Compound; Space group; System; Functional; Remark; Result
rhodium bismuth selenide (RhBiSe); P213, cubic; at 6 GPa; revTPSS; -; theoretical electronic band gap 0.38 eV
Ge3PbC4; Pm; -; GFN1-xTB (tight binding); -; lowest ω_opt(Γ) (< 0 if imaginary) 37.87 1/cm
Hf-Pd compound Hf9Pd11; I4/m, tetragonal; -; MACE-MPA-0 (machine-learned potential); without LO-TO splitting; highest-frequency Γ mode without LO–TO splitting 153 1/cm
CoCr2SnO6; R3; -; BEEF-vdW; -; electron effective mass m* 6.93 m_0
Mg-Sc-Pt compound MgSc3Pt2; P4/mmm, tetragonal; -; r²SCAN; -; "volumetric mass density 7.874 g cm⁻³; nearest-neighbor distance averaged over all atoms 2.876 Å; a 3.390 Å; lattice parameter c 10.08 Å; mean distance d_avg of the 8 nearest atoms from the Pt site 2.853 Å"
zirconium niobium selenide (ZrNbSe4); P2/m, monoclinic; -3% uniaxial strain along [001]; GFN1-xTB (tight binding); doubtful: it relaxed to a cell whose proportions differ from the given one's by over 8%; volume 20.3 Å³/atom
scandium carbide (Sc4C3); I-43d, cubic; -1.6% biaxial strain in the (110) plane; r²SCAN; -; "energy relative to the unstrained structure 5.389 meV atom⁻¹; average in-plane stress (tensile positive) -3.999 GPa"
PbSSe3Zn3; Pmm2, orthorhombic; -; PBEsol; -; electron effective mass m* 0.29 m_0